Calculated properties

[r²SCAN] PtTl (P6/mmm), (10-13) surface: electron work function = 4.24 eV
[r²SCAN] orthorhombic PtGe(011): electron work function = 4.80 eV
[r²SCAN] Hf₂ZrSi₂(201) (P4/mbm, no. 127): electron work function = 4.06 eV
[r²SCAN] CaMgAl₃(112) (I4̄m2, no. 119): electron work function = 3.97 eV